Simulation summary

Q: What does DFT-PBEsol give for Gd2CoIr5Pt4 (space group Immm)?
A: The bulk modulus K is 227 GPa.

Q: What does PET-OMat-S (machine-learned potential) give for KCaI2Br (space group P1)?
A: The bulk modulus K is 12 GPa.

Q: What does PET-OMAD-S (machine-learned potential) give for YInO2S (space group P4mm)?
A: The bulk modulus K is 93 GPa.

Q: What does rigid-ion Morse (force field) give for zinc metasilicate (space group Amm2)?
A: The bulk modulus K is 116 GPa.
In experiments on ZnSiO3 (high-pressure P21/c clinopyroxene), the bulk modulus is 68 GPa (high-pressure phase, K0 referred to zero pressure).

Q: What does DFT-PBEsol give for Sc2HfGa5 (space group I4mm)?
A: The bulk modulus K is 97 GPa.

Task: estimate the DFT-PBEsol result for Nb2Fe3Co (space group R-3m).
Answer: bulk modulus K 240 GPa

Task: estimate the MACE-MPA-0 (machine-learned potential) result for Ba2TlInBr5Cl (space group P1).
Answer: bulk modulus K 14 GPa

Q: What does MACE-MPA-0 (machine-learned potential) give for Sc6SnSiO2 (space group Fm-3m)?
A: The bulk modulus K is 97 GPa.